DFT results

Q: What does DFT-HSE06 give for HfMg3N6Ti2 [No. 12]?
A: The computed band gap Eg is 1.5 eV.